First-principles data

With MGGAC, we obtain for a neutral vacant Co site (VCo) in Al3 Co2 Ru1 [P4/mmm, #123] (24-atom host supercell) a N(E) within ~0.4 eV of E_F of 0.420 states/eV per atom.
With r2SCAN, we obtain for Ga replacing Al (GaAl) in Al2 Co1 Hf2 Ir2 Ni1 [P-4m2, #115] (12.5% Ga-doped) (remark: doubtful) a N(E) within ~0.4 eV of E_F of 0.334 states/eV per atom, a DOS spin polarization near E_F of 36.36 %, a M_tot per cell of 4.379 μB and a max. atomic spin moment m_s of 1.397 μB.
Calculations on V substituting for Ta in TaWSSe3 [P-6m2] (1 in 6) with HSE06 yield a N(E) within ~0.4 eV of E_F of 0.139 states/eV per atom, a DOS spin polarization near E_F of 0.84 %, a M_tot per cell of 0.414 μB and a max. atomic spin moment m_s of 1.787 μB.
With r2SCAN, we obtain for Al1 Ta2 [I41/amd, #141] (remark: doubtful: the average over energy may be far from the value at the Fermi level itself, and can even change the other way) a N(E) within ~0.4 eV of E_F of 0.461 states/eV per atom.